Calculated properties

At the GGA-PBE level, YGa2N3 (P-3m1, trigonal) shows a G_VRH of 72.86 GPa, a modulus of elasticity (Hill average) of 192.1 GPa, a single-crystal elastic constant C11 of 321.9 GPa, a single-crystal elastic constant C12 of 123.2 GPa and a single-crystal elastic constant C13 of 81.80 GPa.